Computed values

* ZrC (zirconium(IV) carbide) in Fm3̄m, no. 225, Ta solute, element-rich limits at μ_i = μ_i(pure element) or where a vacancy formation energy reaches zero, other compounds neglected: RPBE on r2SCAN geometries (remark: the same calculation in r2SCAN missed its lab check; this route is in doubt) equilibrium activation energy for diffusion by the Zr vacancy mechanism, relative to its most stable site (Zr-rich limit) 11.59 eV, Q (V_Zr mechanism, equilibrium, C-rich, from the most stable site) 10.71 eV